Calculated properties

Crystal	Space group	Method	Remark	Heat of formation [eV per atom]
ordered Zr<sub>0.5</sub>Ti<sub>0.5</sub>WN<sub>2</sub>	I-4m2	PET-MAD-S 1.6 (machine-learned potential)	-	-0.8
NaSrP	P-62m	LDA	doubtful: it includes the strain energy of another functional's geometry	-0.9
Sc<sub>4</sub>S<sub>3</sub>N	Pm-3m	LDA	-	-2.2
W<sub>2</sub>CoB<sub>2</sub>	Immm	PBEsol	-	-0.5
BAlNP	Pmm2	PET-MAD-S 1.6 (machine-learned potential)	doubtful: it relaxed to a cell whose proportions differ from the given one's by over 8%	-0.4
W<sub>2</sub>PtAl<sub>5</sub>	P4/mmm	PBE	doubtful: it includes the strain energy of another functional's geometry	-0.1
Na3LiBr4	Pm-3m	PBEsol	-	-1.7
WMoCSi	P3m1	r2SCAN	-	0.0